Calculated properties

crystal	case	functional	remark	initial-state In 3d XPS shift produced by the defect at a single atomic site 2.8 Å from its center [eV]	initial-state Zn 2p XPS shift produced by the defect at a single atomic site 2.9 Å from its center [eV]	initial-state O 1s XPS shift produced by the defect at a single atomic site 3.1 Å from its center [eV]	initial-state Ga 2p XPS shift produced by the defect at a single atomic site 3.3 Å from its center [eV]	initial-state Ga 2p XPS shift produced by the defect at a single atomic site 3.6 Å from its center [eV]	initial-state O 1s XPS shift produced by the defect at a single atomic site 3.8 Å from its center [eV]
amorphous SiO2 on amorphous InGaZnO4	C on O's site with added H (charge +5; 5.2 Å into the amorphous InGaZnO4 from the interface; nearest its centre are C at 1.3 Å, H at 1.3 Å and O at 1.5 Å) in a stack	PBEsol on HSE06 geometries	atoms' shifts narrowly missed their lab check; one small model of the interface; includes a wider rearrangement of the stack; an unsure alignment; atoms move off their sites	0.77	0.54	0.64	0.28	-0.17	0.44